First-principles data

beta-silicon nitride, Cd substituting for Si, lowest-energy configuration for each charge state by DD-r2SCAN (remark: the spin is unsure; the supercell may bias an open shell's anisotropy; not checked against measurements) → slope of the formation energy with tensile biaxial strain in the (001) plane (charge 0) -402 meV/%, slope of the formation energy with tensile strain under uniaxial stress along [100] (charge 0, minimum over orientations) -215 meV/%, slope of the formation energy with tensile strain under uniaxial stress along [100] (charge 0, maximum over orientations) -26 meV/%
β-gallia in C2/m, N–H complex (N_O–Hᵢ), lowest-energy configuration for each charge state by DD-r2SCAN (remark: the pair may not be bound; the supercell may bias an open shell's anisotropy; not checked against measurements) → slope of the formation energy with tensile biaxial strain in the (001) plane (charge +3, Fermi level at the valence band top) -57 meV/%, slope of the formation energy with tensile strain under uniaxial stress along [100] (charge +3, Fermi level at the valence band top) 59 meV/%
B1 magnesia, N–vacancy complex (N_O–V_Mg), lowest-energy configuration for each charge state by HSE06 (remark: the supercell may bias an open shell's anisotropy; not checked against measurements) → slope of the formation energy with tensile biaxial strain in the (001) plane (charge -2, Fermi level at the valence band top, minimum over orientations) -129 meV/%, slope of the formation energy with tensile biaxial strain in the (001) plane (charge -2, Fermi level at the valence band top, maximum over orientations) -93 meV/%, slope of the formation energy with tensile strain under uniaxial stress along [110] (charge -2, Fermi level at the valence band top, minimum over orientations) -61 meV/%, slope of the formation energy with tensile strain under uniaxial stress along [110] (charge -2, Fermi level at the valence band top, maximum over orientations) -44 meV/%
bixbyite In2O3 in Ia-3, Rh on In's site, in its lowest form at each charge by r2SCAN (remark: the supercell may bias an open shell's anisotropy; not checked against measurements) → slope of the formation energy with tensile biaxial strain in the (001) plane (charge +2, Fermi level at the valence band top, minimum over orientations) 21 meV/%, slope of the formation energy with tensile biaxial strain in the (001) plane (charge +2, Fermi level at the valence band top, maximum over orientations) 55 meV/%, slope of the formation energy with tensile strain under uniaxial stress along [110] (charge +2, Fermi level at the valence band top, minimum over orientations) -1 meV/%, slope of the formation energy with tensile strain under uniaxial stress along [110] (charge +2, Fermi level at the valence band top, maximum over orientations) 36 meV/%
baddeleyite-type hafnium dioxide, W–H complex (W_Hf–Hᵢ), lowest-energy configuration for each charge state by HSE06 (remark: the supercell may bias an open shell's anisotropy; not checked against measurements) → slope of the formation energy with tensile biaxial strain in the (001) plane (charge -1, Fermi level at the valence band top) -100 meV/%, slope of the formation energy with tensile strain under uniaxial stress along [100] (charge -1, Fermi level at the valence band top) -79 meV/%
InGaZnO4 in P2/m, N on O's site next to a vacancy of In, with its cations ordered, in its lowest form at each charge by HSE06 (remark: the supercell may bias an open shell's anisotropy; not checked against measurements) → slope of the formation energy with tensile biaxial strain in the (001) plane (charge +1, Fermi level at the valence band top) 120 meV/%, slope of the formation energy with tensile strain under uniaxial stress along [100] (charge +1, Fermi level at the valence band top) -29 meV/%
sinoite (disilicon dinitride oxide), Sb substituting for Si, lowest-energy configuration for each charge state by r2SCAN (remark: the supercell may bias an open shell's anisotropy; not checked against measurements) → slope of the formation energy with tensile biaxial strain in the (001) plane (charge 0) -187 meV/%, slope of the formation energy with tensile strain under uniaxial stress along [100] (charge 0) -114 meV/%
low quartz (silicon dioxide), Hg substituting for Si, lowest-energy configuration for each charge state by HSE06 (remark: the supercell may bias an open shell's anisotropy; not checked against measurements) → slope of the formation energy with tensile biaxial strain in the (001) plane (charge -1, Fermi level at the valence band top) -108 meV/%, slope of the formation energy with tensile strain under uniaxial stress along [100] (charge -1, Fermi level at the valence band top, minimum over orientations) -65 meV/%, slope of the formation energy with tensile strain under uniaxial stress along [100] (charge -1, Fermi level at the valence band top, maximum over orientations) -25 meV/%
cubic yttrium(III) oxide, Mn substituting for Y, lowest-energy configuration for each charge state by HSE06 (remark: the supercell may bias an open shell's anisotropy; not checked against measurements) → slope of the formation energy with tensile biaxial strain in the (001) plane (charge -1, Fermi level at the valence band top) 24 meV/%, slope of the formation energy with tensile strain under uniaxial stress along [110] (charge -1, Fermi level at the valence band top, minimum over orientations) -3 meV/%, slope of the formation energy with tensile strain under uniaxial stress along [110] (charge -1, Fermi level at the valence band top, maximum over orientations) 22 meV/%
Cu₂O (dicopper oxide) in Pn-3m, vacancy–vacancy complex (V_Cu–V_Cu), lowest-energy configuration for each charge state by HSE06 (remark: the supercell may bias an open shell's anisotropy; not checked against measurements) → slope of the formation energy with tensile biaxial strain in the (001) plane (charge 0, minimum over orientations) 24 meV/%, slope of the formation energy with tensile biaxial strain in the (001) plane (charge 0, maximum over orientations) 39 meV/%, slope of the formation energy with tensile strain under uniaxial stress along [110] (charge 0, minimum over orientations) -1 meV/%, slope of the formation energy with tensile strain under uniaxial stress along [110] (charge 0, maximum over orientations) 28 meV/%
sapphire (aluminium oxide), interstitial N atom, lowest-energy configuration for each charge state by DD-r2SCAN (remark: the supercell may bias an open shell's anisotropy; not checked against measurements) → slope of the formation energy with tensile biaxial strain in the (001) plane (charge 0) -301 meV/%, slope of the formation energy with tensile strain under uniaxial stress along [100] (charge 0, minimum over orientations) -148 meV/%, slope of the formation energy with tensile strain under uniaxial stress along [100] (charge 0, maximum over orientations) -40 meV/%
A-type lanthanum(III) oxide, O vacancy, lowest-energy configuration for each charge state by r2SCAN (remark: the supercell may bias an open shell's anisotropy; not checked against measurements) → slope of the formation energy with tensile biaxial strain in the (001) plane (charge +1, Fermi level at the valence band top) -40 meV/%, slope of the formation energy with tensile strain under uniaxial stress along [100] (charge +1, Fermi level at the valence band top) -8 meV/%
HfZrO4 in Pc, Mn on Hf's site, an ordered alloy, in its lowest form at each charge by r2SCAN (remark: the supercell may bias an open shell's anisotropy; not checked against measurements) → slope of the formation energy with tensile biaxial strain in the (001) plane (charge -1, Fermi level at the valence band top) 80 meV/%, slope of the formation energy with tensile strain under uniaxial stress along [100] (charge -1, Fermi level at the valence band top) 27 meV/%
monoclinic zirconium oxide, C substituting for O, lowest-energy configuration for each charge state by HSE06 (remark: the supercell may bias an open shell's anisotropy; not checked against measurements) → slope of the formation energy with tensile biaxial strain in the (001) plane (charge +3, Fermi level at the valence band top) -17 meV/%, slope of the formation energy with tensile strain under uniaxial stress along [100] (charge +3, Fermi level at the valence band top) 58 meV/%
rutile GeO2 in P42/mnm, Mn on Ge's site, in its lowest form at each charge by HSE06 (remark: the supercell may bias an open shell's anisotropy; not checked against measurements) → slope of the formation energy with tensile biaxial strain in the (001) plane (charge -1, Fermi level at the valence band top) -149 meV/%, slope of the formation energy with tensile strain under uniaxial stress along [100] (charge -1, Fermi level at the valence band top) -41 meV/%
rutile stannic oxide in P4₂/mnm, F–vacancy complex (F_O–V_Sn), lowest-energy configuration for each charge state by DD-r2SCAN (remark: the supercell may bias an open shell's anisotropy; not checked against measurements) → slope of the formation energy with tensile biaxial strain in the (001) plane (charge -2, Fermi level at the valence band top) -199 meV/%, slope of the formation energy with tensile strain under uniaxial stress along [100] (charge -2, Fermi level at the valence band top, minimum over orientations) -51 meV/%, slope of the formation energy with tensile strain under uniaxial stress along [100] (charge -2, Fermi level at the valence band top, maximum over orientations) -28 meV/%
hafnon (hafnium orthosilicate), B–vacancy complex (B_Si–V_O), lowest-energy configuration for each charge state by DD-r2SCAN (remark: the supercell may bias an open shell's anisotropy; not checked against measurements) → slope of the formation energy with tensile biaxial strain in the (001) plane (charge 0) 70 meV/%, slope of the formation energy with tensile strain under uniaxial stress along [100] (charge 0, minimum over orientations) 21 meV/%, slope of the formation energy with tensile strain under uniaxial stress along [100] (charge 0, maximum over orientations) 46 meV/%
anatase titania in I4₁/amd, Ge substituting for Ti, lowest-energy configuration for each charge state by DD-r2SCAN (remark: the supercell may bias an open shell's anisotropy; not checked against measurements) → slope of the formation energy with tensile biaxial strain in the (001) plane (charge +1, Fermi level at the valence band top) 43 meV/%, slope of the formation energy with tensile strain under uniaxial stress along [100] (charge +1, Fermi level at the valence band top, minimum over orientations) -1 meV/%, slope of the formation energy with tensile strain under uniaxial stress along [100] (charge +1, Fermi level at the valence band top, maximum over orientations) 36 meV/%